Computed values

## free-standing (011) slab of polar orthorhombic (Pca21) HfO$_{2}$ with 4 cation layers, polar axis c, with 3 H2O taken up on each face and 1 × (H⁺ taken off on the positive face and H⁺ added on the negative face) per 37 Å² cell
r2SCAN+rVV10 results
remark: not checked against measurements
mean bond length of oxygen with 3 cation neighbours on the negatively polarised face: 2.09 Å
mean Bader charge q$_{B}$ of oxygen with 3 cation neighbours at the negatively polarised face: -1.31 e
average length of the bond from OH to its 1 coordinating metal ion at the negative polar termination: 2.08 Å
average QTAIM charge of OH with 1 cation neighbor at the surface with negative polarization charge: -0.67 e
average cation–OH bond length for 2-fold coordinated OH on the negative polar surface: 2.20 Å
mean q$_{Bader}$ of OH bound to 2 cations (P− surface): -0.71 e

## free-standing (111) slab of polar orthorhombic (Pca21) ZrO$_{2}$ with 3 cation layers, polar axis c, with 4 H2O taken up on each face per 46 Å² cell
r2SCAN+rVV10 results
remark: not checked against measurements
⟨M–O⟩ bond length of 3-coordinated O at the positive polar (P⁺) termination: 2.12 Å
mean Bader charge q$_{B}$ of μ_3-O at the surface on the positive side of the polarization: -1.32 e
⟨M–O⟩ bond length of 4-coordinated O at the positive polar (P⁺) termination: 2.21 Å
mean Bader charge q$_{B}$ of μ_4-O at the surface on the positive side of the polarization: -1.34 e
average M–OH bond length for OH attached to 1 metal center at the P+ surface: 2.14 Å
average net Bader charge of 1-fold cation-coordinated OH at the positive polar surface: -0.71 e